Calculated properties

A (311) surface slab of AuAl₂ (approximately 13 Å thick, with Sn on the outermost Al sites) was studied in DFT (r2SCAN), where its work function Φ equals 4.73 eV. Within optPBE-vdW, the (11-20) surface of FeCo3Ni3 (R3m) (4.9 Å film) is found to have a work function Φ of 4.59 eV. the (1 0 0) YAgSi surface (Pnma) (slab thickness = 14.1 Å) was studied in HSEsol, where its work function Φ equals 2.18 eV. Within DFT (r2SCAN), the (0 0 1) LaIrO₄ surface (P2₁/c) (slab thickness = 11.1 Å) is found to have a work function Φ of 4.28 eV. the (0001) Ti₃In₂ surface (R-3m) (slab thickness = 4.9 Å) was studied in DFT (r2SCAN) (remark: doubtful), where its work function Φ equals 4.38 eV. the (11-20) ZrCo₂P₂ surface (P-3m1) (slab thickness = 3.6 Å) was studied in hybrid DFT (HSE06), where its work function Φ equals 4.36 eV. the (0 1 0) In₂PSb surface (P2₁/m) (slab thickness = 8.3 Å) was studied in DFT (r2SCAN), where its work function Φ equals 4.44 eV. the (11-20) Ir₃Ni surface (P-6m2) (slab thickness = 4.0 Å) was studied in DFT (PBEsol), where its work function Φ equals 4.98 eV. Within r2SCAN+SOC, the (0 1 0) Ge₅Si₃C₂ surface (Imm2) (slab thickness = 5.4 Å) is found to have a work function Φ of 4.74 eV. Within hybrid DFT (HSE06), the (10-10) Mg₂LaAu₄Zn surface (R-3m) (slab thickness = 3.9 Å) is found to have a work function Φ of 3.09 eV. Within DFT (r2SCAN), the (100) surface of VRh2Pt (Ama2) (4.3 Å film) is found to have a work function Φ of 5.14 eV. A 2D sheet of SnSeTe was studied in rev-vdW-DF2 (remark: doubtful), where its work function Φ equals 5.56 eV. The (001) surface of RhPt8Pd2 (C2/m) (17.8 Å film) was studied in r2SCAN+D3(BJ)-ATM, where its work function Φ equals 5.04 eV. The (100) surface of MoRh2Cu (I4/mmm) (5.8 Å film) was studied in BEEF-vdW, where its work function Φ equals 4.97 eV. Within DFT-LDA, the (100) surface of WSi2C3 (I-4m2) (6.2 Å film) is found to have a work function Φ of 5.27 eV. A neutral Br vacancy in a sheet of AgBrCl (36-atom cell) was studied in DFT (r2SCAN), where its work function Φ equals 6.79 eV. the (1 0 0) Au₅Ag surface (Cmmm) (slab thickness = 12.4 Å) was studied in DFT (PBEsol), where its work function Φ equals 5.02 eV. Within DFT (r2SCAN), a (100) surface slab of Sr₂Pd₂Ga (ca. 10 Å thick, in the ordered crystal's own setting, outermost Sr sites occupied by Ba) is found to have a work function Φ of 2.08 eV. Within DFT (PBEsol), the (1 0 1) CaLa₂Cu₂O₆ surface (I4/mmm) (slab thickness = 11.1 Å) is found to have a work function Φ of 4.27 eV. The (100) surface of Cs2NiPo2 (Immm) (7.9 Å film) was studied in DFT (PBEsol) (remark: doubtful), where its work function Φ equals 2.10 eV. the (0 1 0) Y₆Rh₅Cu surface (Cmmm) (slab thickness = 21.5 Å) was studied in r2SCAN+SOC, where its work function Φ equals 3.44 eV. Sb substituting for Si in a sheet of SiTe2 (1 in 8) was studied in TPSS (remark: doubtful), where its work function Φ equals 4.80 eV. the (10-10) Y₃PtPd₂In₃ surface (P-62m) (slab thickness = 13.1 Å) was studied in GAM, where its work function Φ equals 3.34 eV. Within r2SCAN+SOC, the (0 1 0) TaRuSi surface (Pnma) (slab thickness = 7.7 Å) is found to have a work function Φ of 4.72 eV.